DFT results

## 2H-MoS2 (P63/mmc) with Re on 3.12% of the Mo sites (5.8×10²⁰ cm⁻³), bulk layered crystal, periodic array of neutral dopants, at the undoped r2SCAN+rVV10 lattice
r2SCAN+rVV10 results
remark: not checked against measurements; rough, as the carriers share unlike valleys
mean linear lattice strain if the cell were freed: -0.040 %
lattice strain along c if the cell were freed: -0.152 %
lattice strain perpendicular to c if the cell were freed: 0.016 %
linear lattice strain per dopant density: -0.69 Å³
calculated change in the band gap from the dopants' lattice strain alone: -0.008 eV

## InAlP₂ (P-4m2) doped with tin to 6.8×10²⁰ cm⁻³ (6.25% of the indium sites), atomically ordered alloy, neutral dopants on a regular lattice, r2SCAN cell of the dopant-free crystal
r²SCAN results
remark: not checked against measurements
mean linear lattice strain if the cell were freed: 0.063 %
lattice strain along c if the cell were freed: 0.301 %
lattice strain perpendicular to c if the cell were freed: -0.056 %
linear lattice strain per dopant density: 0.93 Å³
calculated change in the band gap from the dopants' lattice strain alone: -0.009 eV

## BAs (F-43m) with 3.12% of the B atoms replaced by Be (1.1×10²¹ cm⁻³), neutral dopants on a regular lattice, r2SCAN cell of the dopant-free crystal
r²SCAN results
remark: not checked against measurements
mean linear lattice strain if the cell were freed: 0.205 %
linear lattice strain per dopant density: 1.79 Å³
calculated change in the band gap from the dopants' lattice strain alone: 0.006 eV

## P-4m2 Si₃Ge doped with 1.5×10²¹ cm⁻³ Pb (12.5% of the Ge sites), atomically ordered alloy, neutral dopants on a regular lattice, r2SCAN cell of the dopant-free crystal
r²SCAN results
remark: not checked against measurements
mean linear lattice strain if the cell were freed: 0.652 %
lattice strain along c if the cell were freed: 0.675 %
lattice strain perpendicular to c if the cell were freed: 0.641 %
linear lattice strain per dopant density: 4.33 Å³
calculated change in the band gap from the dopants' lattice strain alone: 0.042 eV

## 2H-MoS2 (P63/mmc) with As on 1.56% of the S sites (5.8×10²⁰ cm⁻³), bulk layered crystal, periodic array of neutral dopants, at the undoped r2SCAN+rVV10 lattice
r2SCAN+rVV10 results
remark: not checked against measurements
mean linear lattice strain if the cell were freed: -0.081 %
lattice strain along c if the cell were freed: -0.613 %
lattice strain perpendicular to c if the cell were freed: 0.185 %
linear lattice strain per dopant density: -1.41 Å³
calculated change in the band gap from the dopants' lattice strain alone: -0.036 eV

## lithium-doped ZnSe (F-43m) with a dopant concentration of 6.9×10²⁰ atoms/cm³ (3.12% of the zinc replaced), neutral dopants on a regular lattice, r2SCAN cell of the dopant-free crystal
r²SCAN results
remark: not checked against measurements
mean linear lattice strain if the cell were freed: -0.026 %
linear lattice strain per dopant density: -0.38 Å³
calculated change in the band gap from the dopants' lattice strain alone: 0.003 eV

## heavily cadmium-doped 4H-SiC (P6_3mc) with 1.56% carbon-site substitution (7.6×10²⁰ cm⁻³), supercell with periodic neutral dopants, hexagonal site neighbouring 4 Si, lattice constants from r2SCAN for the undoped host, 3m site
r²SCAN results
remark: not checked against measurements
mean linear lattice strain if the cell were freed: 0.515 %
lattice strain along c if the cell were freed: 0.695 %
lattice strain perpendicular to c if the cell were freed: 0.425 %
linear lattice strain per dopant density: 6.81 Å³
calculated change in the band gap from the dopants' lattice strain alone: -0.013 eV

## tin-doped BAs (F-43m) with a dopant concentration of 5.7×10²⁰ atoms/cm³ (1.56% of the boron replaced), neutral dopants on a regular lattice, r2SCAN cell of the dopant-free crystal
r²SCAN results
remark: not checked against measurements
mean linear lattice strain if the cell were freed: 0.464 %
linear lattice strain per dopant density: 8.13 Å³
calculated change in the band gap from the dopants' lattice strain alone: 0.015 eV